DFT results

| compound | symmetry | case | method | remark | result |
|---|---|---|---|---|---|
| Bi₂CuU | P4/nmm, #129 | - | LDA | not the ground state | density of states within about 0.2 eV of the Fermi energy 2.481 states/eV per atom; spin polarization near EF 85.87 %; highest spin magnetic moment among all atomic sites 2.112 μ_B |
| As₂HfP₂Ti₃(112̄0) | P3m1, #156 | 5.3 Å slab | r2SCAN | - | surface energy per unit area 1.71 J/m² |
| Al₇In₆(101̄1) | R3̄m, #166 | 4.8 Å slab | mBEEF | - | density of states within about 0.2 eV of the Fermi energy 0.552 states/eV per atom |
| KZrTe2 | - | (11-20) film, about 8 Å thick (on the ordered crystal's own axes), with Na for the outermost K | HSEsol | - | calculated E_gap 0.00 eV |
| Nb4AlB | P4/mcc | (101) surface, 7.7 Å film | r2SCAN+rVV10 | - | surface energy per unit area 2.91 J/m² |
| CsNaSb | I4/mmm, #139 | - | r2SCAN | - | ΔHf -0.54 eV atom⁻¹ |
| AuORb | I4/mmm, #139 | - | r2SCAN | - | compression modulus 31 GPa |
| V4CuAgGa2 | Pm | - | PBEsol | - | calculated E_gap 0.00 eV |
| AsCo₄Mg₂P₃ | Amm2, #38 | - | PBEsol | - | volumetric mass density 5.773 g cm⁻³; average distance from each atom to its closest neighbor 2.326 Å; unit cell dimension a 5.365 Å; lattice parameter b 5.325 Å; cell length c 9.107 Å; mean P–neighbor distance (5 nearest neighbors) 2.199 Å |
| MgRu₅Y₆ | C2/m, #12 | Ag_{Ru} (site 3 of 3), 1 of 10 replaced | r2SCAN+rVV10 | doubtful: it includes the strain energy of another functional's geometry | ΔE_sub -0.31 eV |
| beta-Ga2Se3 | Cc | Cd substituting for Ga (site 2 of 2), 1 in 20 | PBEsol | doubtful: the moment doesn't fit the electron count, so bands are partly filled on this k-mesh | total magnetization of the cell 0.747 μ_B; highest spin magnetic moment among all atomic sites 0.161 μ_B |
| MoPdTi₂(110) | Fm3̄m, #225 | 8.8 Å slab | r2SCAN+SOC | - | surface energy per unit area 2.34 J/m² |
| MgZnIn4O8 | R3m | Cd substituting for In (4-fold site), 12.5% Cd | HSE06 | - | calculated largest gap near EF 2.377 eV; calculated gap between the highest occupied and lowest unoccupied levels 0.304 eV; total magnetization of the cell 1 μ_B; highest spin magnetic moment among all atomic sites 0.244 μ_B |
| MgZn6Se7 | R3m | neutral Se vacancy (site 2 of 7), 42-atom cell | HSE06 | - | calculated largest gap near EF 2.222 eV; calculated gap between the highest occupied and lowest unoccupied levels 2.222 eV |
| AgCu₄Gd | F4̄3m, #216 | neutral Ag_{Cu}, 24-atom simulation cell, with respect to the elemental phases | HSE06 | doubtful: it includes the strain energy of another functional's geometry | E_form 0.54 eV |
| Bi₂GeZr₆ | P6̄2m, #189 | - | PBEsol | - | ΔHf -0.57 eV atom⁻¹ |